amorphous Ta2O5 sandwiched between TiN(001) electrodes, Ta atom (bonded to 4 O at 1.72 to 1.94 Å; 3.0 Å into the amorphous Ta2O5 from the electrode's outer plane) in a stack | LAK ΔSCF on r2SCAN geometries (remark: atoms' shifts narrowly missed their lab check; one small model of the interface; a final state screened by an electron from the metal, up to 1 eV under the poorly screened one; the oxide's binding energies are probably too high) | difference of the Ta 4f binding energy from that of gaseous TaF5 (the solid's counted from the Fermi level, and the gas's from the vacuum level) -10.25 eV